Simulation summary

When C on Si's site near the interface of nitrided SiO2 on the polar faces of 4H-SiC (3.2 Å into the 4H-SiC from interface 1, the Si face, (0001), of 4H-SiC against nitrided SiO2, at a site bonded to 4 C) is calculated with DFT-HSE06 (remark: one site in one model; this method missed its lab check), the (+1/0) charge transition level above the VBM of 4H-SiC is 0.51 eV, the +1/0 transition level below the CBM of 4H-SiC is 2.63 eV, the ε(+1/0) − E_VBM, a-SiO2 is 3.03 eV, the thermodynamic transition level (+1/0), energy below the conduction band minimum of amorphous SiO2 is 4.44 eV, the (0/-1) charge transition level above the VBM of 4H-SiC is 2.74 eV and the 0/-1 transition level below the CBM of 4H-SiC is 0.40 eV.